Simulation summary

formula & symmetry & system & theory & remark & a-axis lattice constant [Å] & volumetric mass density [g/cm3] & average distance from each atom to its closest neighbor [Å] & shortest C nearest-neighbour distance [Å] & longest center-to-vertex distance in the C coordination polyhedron [Å] \\
\hline
Si3C & R3m & -1% uniaxial strain along [0001] & GGA-PBEsol & doubtful: the k-mesh, or the interpolation on it, may be too coarse & 3.313 & 2.823 & 2.009 & 1.899 & 1.988 \\